AgCuSn (space group I4/mmm), (100) surface, 4.1 Å film
functional: PBEsol
mean distance to the nearest neighbour: 2.572 Å
distance between the film's outermost nuclei: 3.542 Å
shortest distance between two atoms: 2.495 Å

zinc-blende CTa, neutral F interstitial defect, periodic cell with 32 atoms
functional: AM05
density of states within about 0.4 eV of the Fermi level: 0.370 states/eV per atom

CsCNO (space group Pnma), (100) surface, 7.8 Å film
functional: HSE06@PBE
electron affinity: 1.0 eV

GeN4Sn2(010) surface (space group #11), 8.3 Å thin film
functional: HSE06
electron affinity: 5.2 eV